Simulation summary

r2SCAN gives Os on Si's site in beta-Si3N4 [P63/m] (net spin 0 μB at charge 0 and 1 μB at charge -1) a generalised configuration coordinate offset ΔQ between the 0 and -1 charge states of 2.12 amu^½ Å and a ΔR$_{max}$ between charge states 0 and -1 of 0.15 angstrom. HSE06 gives the point defect Vac$_\text{C}$ in diamond (C) (overall spin moment 0 μB when the defect charge is 0, 1 μB when it is -1, metastable arrangement when it is -1) (remark: the spin is unsure; may be a broken-symmetry spin state) a generalised configuration coordinate offset ΔQ between the 0 and -1 charge states of 0.38 amu^½ Å and a ΔR$_{max}$ between charge states 0 and -1 of 0.04 angstrom. HISS predicts that Ir on Si's site in 4H-SiC [P63mc] (on the hexagonal site of Si, net spin 1 μB at charge 0 and 2 μB at charge -1) has a generalised configuration coordinate offset ΔQ between the 0 and -1 charge states of 0.74 amu^½ Å and a ΔR$_{max}$ between charge states 0 and -1 of 0.08 angstrom. HSE06 predicts that near-interfacial H_i defect in an a-SiO$_2$/a-InGaZnO$_4$ stack (4.1 Å inside a-SiO$_2$ from interface 2, coordinated by 1 O (q = +1) or 1 Si (q = -1)) (remark: one site in one model; one charge is only metastable; this method missed its lab check; includes rebonding) has a mass-weighted structural difference between the equilibrium geometries in charge states +1 and 0 of 4.6 amu^½ Å. HSE06 gives the point defect Cd$_\text{Al}$ in wurtzite AlN [No. 186] (net spin moment: 2 μB for charge +1, 1 μB for charge 0) a generalised configuration coordinate offset ΔQ between the +1 and 0 charge states of 1.11 amu^½ Å and a ΔR$_{max}$ between charge states +1 and 0 of 0.08 angstrom. HSE06 predicts that Na on Hf's site in monoclinic HfO2 [P21/c] (net spin 2 μB at charge +1 and 1 μB at charge 0) (remark: the same atoms are lower as another defect) has a generalised configuration coordinate offset ΔQ between the +1 and 0 charge states of 4.71 amu^½ Å and a ΔR$_{max}$ between charge states +1 and 0 of 0.59 angstrom. HISS gives the Vac$_\text{Ga}$–Vac$_\text{O}$ complex in InGaZnO$_4$ [No. 10] (ordered-cation cell, O site, neighbours 2 Ga + 2 Zn, d$_{avg}$ = 1.99 Å, M = 1 μB (q = +2), M = 2 μB (q = +1), metastable at q = +2) (remark: may be a broken-symmetry spin state; one charge is never the lowest (negative U)) a generalised configuration coordinate offset ΔQ between the +2 and +1 charge states of 3.09 amu^½ Å and a ΔR$_{max}$ between charge states +2 and +1 of 0.15 angstrom. HISS predicts that the point defect Ru$_\text{Ga}$ in hexagonal GaN (net spin moment: 1 μB for charge +2, 0 μB for charge +1) has a generalised configuration coordinate offset ΔQ between the +2 and +1 charge states of 1.11 amu^½ Å and a ΔR$_{max}$ between charge states +2 and +1 of 0.06 angstrom. HISS gives the point defect Nb$_\text{Si}$ in zinc-blende SiGe (ordered alloy, total magnetic moment 0 μB for q = +1 and 1 μB for q = 0) (remark: one charge would lose its carrier to a band) a generalised configuration coordinate offset ΔQ between the +1 and 0 charge states of 10.19 amu^½ Å and a ΔR$_{max}$ between charge states +1 and 0 of 0.83 angstrom. HISS predicts that the point defect Ni$_\text{Si}$ in diamond cubic Si (net spin moment: 1 μB for charge +1, 0 μB for charge 0) (remark: the spin is unsure) has a generalised configuration coordinate offset ΔQ between the +1 and 0 charge states of 2.99 amu^½ Å and a ΔR$_{max}$ between charge states +1 and 0 of 0.19 angstrom. HISS predicts that Pt on Hf's site in HfZrO4 [Pc] (net spin 1 μB at charge +1 and 0 μB at charge 0) has a generalised configuration coordinate offset ΔQ between the +1 and 0 charge states of 3.01 amu^½ Å and a ΔR$_{max}$ between charge states +1 and 0 of 0.19 angstrom. HSE06 predicts that an O vacancy near the SiO$_2$/4H-SiC interface on the polar basal-plane faces (SiO$_2$/4H-SiC interface #2 (C-face, (000-1)), 1.7 Å on the amorphous SiO$_2$ side, bonded to 2 Si) (remark: one site in one model; this method missed its lab check; includes rebonding) has a mass-weighted structural difference between the equilibrium geometries in charge states +2 and 0 of 10.6 amu^½ Å. r2SCAN gives Hf on Si's site next to a vacancy of O in α-quartz SiO2 [P3221] (net spin 0 μB at charge +2 and 1 μB at charge +1, in a metastable form at charge +1) (remark: it has rearranged away from the named sites; one charge is never the lowest (negative U); an unsure charge correction) a generalised configuration coordinate offset ΔQ between the +2 and +1 charge states of 23.74 amu^½ Å and a ΔR$_{max}$ between charge states +2 and +1 of 1.69 angstrom. HISS gives the point defect Ru$_\text{Al}$ in α-Al$_2$O$_3$ (overall spin moment 2 μB when the defect charge is -3, 1 μB when it is -4, metastable arrangement when it is -3) (remark: one charge is never the lowest (negative U); an unsure charge correction) a generalised configuration coordinate offset ΔQ between the -3 and -4 charge states of 9.33 amu^½ Å and a ΔR$_{max}$ between charge states -3 and -4 of 1.19 angstrom. DD-r2SCAN gives the point defect Vac$_\text{O}$ in beta-Ga$_2$O$_3$ [No. 12] (3-fold Ga-coordinated O site, mean distance 1.87 Å, total magnetic moment 1 μB for q = +1 and 0 μB for q = 0, metastable configuration for q = +1) (remark: one charge is never the lowest (negative U)) a generalised configuration coordinate offset ΔQ between the +1 and 0 charge states of 3.54 amu^½ Å and a ΔR$_{max}$ between charge states +1 and 0 of 0.26 angstrom. DD-r2SCAN gives the point defect Vac$_\text{Hf}$ in hafnon (HfSiO$_4$) (overall spin moment 2 μB when the defect charge is +2, 1 μB when it is +1, metastable arrangement when it is +1) a generalised configuration coordinate offset ΔQ between the +2 and +1 charge states of 2.69 amu^½ Å and a ΔR$_{max}$ between charge states +2 and +1 of 0.17 angstrom. HSE06 predicts that a near-interface H interstitial at Al$_2$O$_3$ on GaN(0001) (0.8 Å into GaN from interface 2, N face (000-1) of GaN against Al$_2$O$_3$, bonded to 1 N at charge +1 and to 3 Al at charge -1) (remark: one site in one model; its depth differs with its charge; this method missed its lab check; includes rebonding) has a mass-weighted structural difference between the equilibrium geometries in charge states +1 and -1 of 6.8 amu^½ Å. HSE06 gives nitrogen vacancy near the Si$_3$N$_4$/Si(111) interface (distance to interface 2 = 2.9 Å, in a-Si$_3$N$_4$, Si coordination number 3) (remark: one site in one model; includes a wider rearrangement of the stack; this method missed its lab check; includes rebonding) a mass-weighted structural difference between the equilibrium geometries in charge states +1 and -1 of 17.3 amu^½ Å. HSE06 predicts that an N vacancy near the interface of Si$_3$N$_4$ on the polar faces of GaN (6.0 Å inside GaN from its N-polar (000-1) interface with Si$_3$N$_4$ (interface 2), bonded to 4 Ga) (remark: one site in one model; this method missed its lab check) has a mass-weighted structural difference between the equilibrium geometries in charge states +3 and +1 of 7.5 amu^½ Å. r2SCAN predicts that the point defect Re$_\text{Zr}$ in m-ZrO$_2$ (overall spin moment 2 μB when the defect charge is -1, 1 μB when it is -2, metastable arrangement when it is -2) (remark: one charge is never the lowest (negative U); one charge would lose its carrier to a band) has a generalised configuration coordinate offset ΔQ between the -1 and -2 charge states of 5.08 amu^½ Å and a ΔR$_{max}$ between charge states -1 and -2 of 0.35 angstrom. r2SCAN predicts that the point defect Pt$_\text{Ga}$ in CuAu-type InGaAs$_2$ (net spin moment: 1 μB for charge 0, 0 μB for charge -1) (remark: one charge would lose its carrier to a band) has a generalised configuration coordinate offset ΔQ between the 0 and -1 charge states of 3.64 amu^½ Å and a ΔR$_{max}$ between charge states 0 and -1 of 0.17 angstrom. HSE06 predicts that near-interfacial H_i defect in an a-HfO$_2$/a-InGaZn$_4$O$_7$ stack (4.7 Å inside a-HfO$_2$ from interface 1, coordinated by 1 O (q = +1) or 3 Hf (q = -1)) (remark: one site in one model; one charge is only metastable; this method missed its lab check; includes rebonding) has a mass-weighted structural difference between the equilibrium geometries in charge states +1 and -1 of 15.9 amu^½ Å.